Simulation summary

- RuPdZnGa (F-43m): r²SCAN+rVV10 atomic volume 13.5 Å^3/atom
- LaSc3I4Br4 (Cm): HSE06+D3(BJ) atomic volume 29.7 Å^3/atom
- ScNiP (Pnma): r²SCAN atomic volume 13.9 Å^3/atom
- MgZnGe4O10 (C2): MACE-MPA-0 (machine-learned potential) atomic volume 11.7 Å^3/atom